{"compound": "SiC", "space_group": "P63mc", "system": "S on C's site at the single Shockley stacking fault (3,1) on (0001), 4H polytype, Zhdanov numbers counted towards the Si face, charge 0", "method": "PBEsol on rescaled r2SCAN geometries (VASP)", "remark": "not checked against measurements; a lower structure may be missing", "stacking-fault segregation energy (site closest to the fault plane, bulk h-site reference, negative if favorable) [eV]": -0.367, "minimum segregation energy near the stacking fault (bulk h-site reference, negative for binding) [eV]": -0.533}
{"compound": "gallium nitride (GaN)", "space_group": "F-43m", "system": "interstitial Li at the intrinsic stacking fault on (111), defect charge of +1", "method": "PBEsol on r2SCAN geometries", "remark": "not checked against measurements", "minimum segregation energy over sites in the planar fault, for the side of the polar fault on which the defect has the lower energy, negative if bound to the fault [eV]": 0.315, "minimum segregation energy over sites near the planar fault, for the side of the polar fault on which the defect has the lower energy, negative if bound to the fault [eV]": -0.001}
{"compound": "aluminum nitride (AlN)", "space_group": "P6_3mc", "system": "Be on Al's site at the I1 stacking fault on (0001), defect charge of -1", "method": "r2SCAN meta-GGA", "remark": "not checked against measurements", "dopant segregation energy at the site closest to the fault plane, taken from the side of the polar fault with the lower dopant energy, negative values meaning segregation is favored [eV]": 0.271, "minimum segregation energy over sites near the planar fault, for the side of the polar fault on which the defect has the lower energy, negative if bound to the fault [eV]": 0.005}
{"compound": "Mo", "space_group": "Im-3m", "system": "Y on Mo's site at the top of the slip by 1/2[1-11] on (110)", "method": "r2SCAN meta-GGA", "remark": "not checked against measurements", "E_seg at the site nearest the fault plane, negative for binding [eV]": -0.761, "change in fault energy per 1% of sites, estimated for a dilute random solid solution [mJ/m²]": -30.1}
{"compound": "GaP", "space_group": "F-43m", "system": "Sc on Ga's site at the antiphase boundary on (110), after sliding sideways from the ideal structure, charge 0", "method": "HSE06 on r2SCAN geometries (VASP)", "remark": "not checked against measurements; the reference site may not be converged", "E_seg at the site nearest the fault plane, negative for binding [eV]": 0.793, "ΔE_seg (most favorable site near the fault, negative = segregation favored) [eV]": -0.165}
{"compound": "Ru", "space_group": "P6_3/mmc", "system": "Sb on Ru's site at the I1 stacking fault on (0001)", "method": "PBEsol on r2SCAN geometries", "remark": "not checked against measurements; the reference site may not be converged", "E_seg at the site nearest the fault plane, negative for binding [eV]": -0.517}
{"compound": "CdTe", "space_group": "F-43m", "system": "Se on Te's site at the coherent twin boundary on (111), a rotation twin, charge 0", "method": "r2SCAN meta-GGA", "remark": "not checked against measurements", "E_seg at the site nearest the fault plane, negative for binding [eV]": -0.002, "change in fault energy per 1% of sites, estimated for a dilute random solid solution [mJ/m²]": 0.0}
{"compound": "titanium silicide (TiSi2)", "space_group": "Fddd", "system": "W on Ti's site at the stacking fault on (001), R = 1/4[110], b < a < c setting", "method": "r2SCAN meta-GGA", "remark": "not checked against measurements", "E_seg at the site nearest the fault plane, negative for binding [eV]": -0.090}
{"compound": "gallium antimonide (GaSb)", "space_group": "F-43m", "system": "interstitial H at the intrinsic stacking fault on (111), defect charge of +1", "method": "PBEsol on r2SCAN geometries", "remark": "not checked against measurements", "minimum segregation energy over sites in the planar fault, for the side of the polar fault on which the defect has the lower energy, negative if bound to the fault [eV]": -0.042}
{"compound": "Si-terminated IrSi(011) surface with one Si atom at 1.5 Å depth replaced by Hf", "system": "b < a < c setting", "method": "rev-vdW-DF2", "remark": "this method missed its lab check on pure metals; a whole plane shifted sideways, so it may depend on the slab's size; reference state: a whole plane shifted sideways, so it may depend on the slab's size", "E_seg (vs. equivalent site 4.5 Å deep, negative when this site is preferred) [eV]": 0.17}
{"compound": "Si", "space_group": "Fd-3m", "system": "interstitial Ni at the coherent twin boundary on (111), charge 0", "method": "r2SCAN (VASP)", "remark": "not checked against measurements", "segregation energy at the lowest-energy site in the fault (negative = bound) [eV]": -0.347}
{"compound": "Cu", "space_group": "Fm-3m", "system": "Ga on Cu's site at the extrinsic stacking fault on (111)", "method": "PBEsol on r2SCAN geometries", "remark": "not checked against measurements", "E_seg at the site nearest the fault plane, negative for binding [eV]": -0.057, "ΔE_seg (most favorable site near the fault, negative = segregation favored) [eV]": -0.056}
{"compound": "Rh", "space_group": "Fm-3m", "system": "Au on Rh's site at the intrinsic stacking fault on (111)", "method": "r2SCAN meta-GGA", "remark": "not checked against measurements", "E_seg at the site nearest the fault plane, negative for binding [eV]": -0.041}
{"compound": "Cl in place of one Co atom 3.0 Å below the Co/Si-terminated CoSi(100) surface", "system": "Cl relaxes off the site", "method": "BEEF-vdW on rescaled rev-vdW-DF2 geometries", "remark": "the same calculation in rev-vdW-DF2 missed its lab check on pure metals; reference state: metastable, as a structure with a displaced host atom lies lower", "E_seg (vs. equivalent site 4.3 Å deep, negative when this site is preferred) [eV]": -1.17}
{"compound": "intermetallic Al3Sc", "space_group": "Pm-3m", "system": "Hf on Sc's site at the superlattice intrinsic stacking fault on (111), 1/3[-1-12] translation across the fault plane", "method": "RPBE on r2SCAN geometries", "remark": "not checked against measurements", "E_seg at the site nearest the fault plane, negative for binding [eV]": 0.072, "ΔE_seg (most favorable site near the fault, negative = segregation favored) [eV]": 0.011}
{"compound": "indium arsenide (InAs)", "space_group": "F-43m", "system": "Sn on In's site at the intrinsic stacking fault on (111), defect charge of +1", "method": "PBEsol on rescaled r2SCAN geometries (VASP)", "remark": "not checked against measurements; uncertain by about 0.005 eV from the potential step across the fault", "dopant segregation energy at the site closest to the fault plane, taken from the side of the polar fault with the lower dopant energy, negative values meaning segregation is favored [eV]": 0.015, "minimum segregation energy over sites near the planar fault, for the side of the polar fault on which the defect has the lower energy, negative if bound to the fault [eV]": 0.002}